Calculations on the (110) surface of La2ScAg (P4mm) (15.1 Å film) with PBEsol yield a surface energy of 0.90 J/m². With r²SCAN, we obtain for W replacing U in UYO$_4$ (I4$_1$/amd) (1 out of 4) a net spin moment of the cell of 4 μB and a largest spin moment on one atom of 1.028 μB.